[derived from DFT (r²SCAN)] Ru2Ge3 (P-4c2): band gap of the r2SCAN run from which G0W0 starts = 0.45 eV
[derived from DFT (r²SCAN)] CuCd2AlSe4 (I-42m, no. 121): band gap of the r2SCAN run from which G0W0 starts = 0.94 eV
[derived from DFT (r²SCAN)] Cu2ZnSiS4 (Pc, no. 7): band gap of the r2SCAN run from which G0W0 starts = 2.13 eV
[derived from DFT (r²SCAN)] AgCuIn2S4 (I-42m, no. 121): band gap of the r2SCAN run from which G0W0 starts = 0.35 eV
[derived from DFT (r²SCAN)] LiTaO2 (P63/mmc): band gap of the r2SCAN run from which G0W0 starts = 2.13 eV
[derived from DFT (r²SCAN)] Ba9Cu2Zn4O14 (C2/m, no. 12): band gap of the r2SCAN run from which G0W0 starts = 2.04 eV
[derived from DFT (r²SCAN)] AgCdInSe3 (Cm, no. 8): band gap of the r2SCAN run from which G0W0 starts = 0.22 eV
[derived from DFT (r²SCAN)] chalcopyrite AgGaS2 (I-42d): band gap of the r2SCAN run from which G0W0 starts = 1.61 eV
[derived from DFT (r²SCAN)] Tl4SI2 (Pbam, no. 55), start: r²SCAN: band gap of the r2SCAN run from which G0W0 starts = 1.30 eV
[DFT (r²SCAN)] Fe2TiO5 (Cmcm, no. 63), start: r²SCAN: band gap of the r2SCAN run from which G0W0 starts = 1.71 eV
[derived from DFT (r²SCAN)] Cs2Ca3Br8 (C2/m, no. 12): band gap of the r2SCAN run from which G0W0 starts = 5.17 eV
[DFT (r²SCAN)] SrV2O5 (Pmmn), start: r²SCAN: band gap of the r2SCAN run from which G0W0 starts = 1.18 eV
[derived from DFT (r²SCAN)] Li5TiAs3 (P21/c, no. 14), start: r²SCAN: band gap of the r2SCAN run from which G0W0 starts = 1.00 eV
[derived from DFT (r²SCAN)] Cd2Si2Sb3P (C2, no. 5): band gap of the r2SCAN run from which G0W0 starts = 0.78 eV
[derived from DFT (r²SCAN)] Ca4MgO5 (C2/m, no. 12): band gap of the r2SCAN run from which G0W0 starts = 4.47 eV
[derived from DFT (r²SCAN)] Hg2Cd2ZnTe5 (C2), start: r²SCAN: band gap of the r2SCAN run from which G0W0 starts = 0.61 eV